We ran DD-PBE0 on HSE06 geometries on the point defect W_i in corundum (alumina) (charge state +2, total spin 1, approximate point group S6) and found that its total net spin on aluminum atoms is 0.05 electrons, its total net spin on oxygen atoms is 0.49 electrons and its total net spin on tungsten atoms is 1.46 electrons.
We ran DD-PBE0 on HSE06 geometries on the N_i–Ge_Al center in wurtzite aluminum nitride [P6_3mc] (q = -1, S = 1/2, approximate Cs symmetry) (remark: this charge is never the stable one) and found that its total net spin on aluminum atoms is 0.17 electrons, its total net spin on germanium atoms is 0.31 electrons and its total net spin on nitrogen atoms is 0.52 electrons.